Simulation summary

OFR2 predicts that MgSO4 (I-4) (-0.5% uniaxial strain along [001]) has an E_strain of 0.033 meV/atom and a uniaxial stress (tension positive) of -0.038 GPa.
r2SCAN+D3(BJ) predicts that rhombohedral Bi₂Se₃ (-4.5% axial strain in the [0001] direction) has an E_strain of 6.120 meV/atom and a uniaxial stress (tension positive) of -1.551 GPa.
DFT (LDA) gives Al₃PAs₂ (I-4m2, tetragonal) ((110)-plane biaxial strain: -0.8%) an E_strain of 1.048 meV/atom and an avg. in-plane stress (+ = tension) of -0.967 GPa.
MS-B86bl predicts that CsY₂TlSe₄ (P-6m2, hexagonal) (+0.5% axial strain in the [0001] direction) has an E_strain of 0.141 meV/atom and a uniaxial stress (tension positive) of 0.259 GPa.
PET-OMat-S (machine-learned potential) gives YAg2Zn2 (I4/mmm) (-2.4% biaxial strain in the (110) plane) an E_strain of 9.401 meV/atom and an avg. in-plane stress (+ = tension) of -3.241 GPa.
PET-OMat-S (machine-learned potential) gives HfAl₅ (Cmmm, orthorhombic) (+2% uniaxial deformation along [001], cell otherwise fixed) an E_strain of 3.355 meV/atom and a uniaxial stress (tension positive) of 3.092 GPa.
DFT-PBEsol predicts that AgGaCl₃Br (P1, triclinic) (+1% axial strain in the [100] direction) has an E_strain of 0.050 meV/atom and a uniaxial stress (tension positive) of 0.052 GPa.
vdW-DF-cx predicts that rock-salt PbSe ((110)-plane biaxial strain: -1%) has an E_strain of 1.764 meV/atom and an avg. in-plane stress (+ = tension) of -0.982 GPa.
DFT-PBEsol predicts that Al₃NPAs (Imm2, orthorhombic) ((001)-plane biaxial strain: -2%) has an E_strain of 6.271 meV/atom and an avg. in-plane stress (+ = tension) of -2.937 GPa.
r2SCAN+D3(BJ) gives Ag₂ZnSiS₄ (Pc, monoclinic) (-3% uniaxial deformation along [001], cell otherwise fixed) an E_strain of 5.580 meV/atom and a uniaxial stress (tension positive) of -2.906 GPa.
PET-OMat-S (machine-learned potential) predicts that HfZrMn₄ (F-43m, cubic) (+1% uniaxial deformation along [110], cell otherwise fixed) has an E_strain of 0.778 meV/atom and a uniaxial stress (tension positive) of 1.737 GPa.
DFT-PBEsol gives beta-NaFeO2-type ZnGeN₂ (-2% axial strain in the [100] direction) an E_strain of 3.727 meV/atom and a uniaxial stress (tension positive) of -5.229 GPa.